Calculated properties

crystal, space group, case, functional, remark, density of states within about 0.4 eV of the Fermi level [states/eV per atom]
V4C3, Cmmm, -, TM, -, 0.588
Nb3Se4, P63/m, "substitutional As on the Nb site, 1 in 12", optB88-vdW, -, 0.467
SrYAl4, F-43m, "neutral Al vacancy, 24-atom cell", GGA-PBEsol, -, 0.568
Hf3Ir2Au3, P-62m, "substitutional Cd on the Au site, 1 in 9", r²SCAN+SOC, doubtful, 0.450
Mg3Sc2Au2Zn, P-4m2, "substitutional Hg on the Zn site, 1 in 4", rVV10, -, 0.528
IrPd2Zn5, I4/mmm, "neutral C interstitial, 32-atom cell", optB88-vdW, -, 0.286
In3Se2, Fdd2, -, HSE, -, 0.175
Pd3AgCu2, P4/mmm, "neutral Ag vacancy, 24-atom cell", GGA-PBEsol, doubtful, 1.197
BaMnRhP2, I-4m2, "substitutional Fe on the Mn site, 1 in 5", r²SCAN, -, 0.490
Pd6Ge2S, P31m, "neutral Ge vacancy, 27-atom cell", r²SCAN+SOC, -, 0.329
LaYBC2, I4mm, "neutral B on the C site (site 2 of 2), 25-atom cell", optB88-vdW, -, 0.299
K4PtP2, R-3m, "neutral P vacancy, 28-atom cell", LDA, -, 0.682
Au6Ag5Cu, Immm, "neutral Au self-interstitial, 36-atom cell", SOGGA, -, 0.282
MoAl5, R-3c, "substitutional Si on the Al site (next to 9 Al and 3 Mo), 1 in 40", r²SCAN, -, 0.268
Ca2MgPt4Al3, P-4m2, -, r²SCAN+D3(BJ)-ATM+SOC, -, 0.387
TaVAl6, P4/mmm, -, MS1, -, 0.195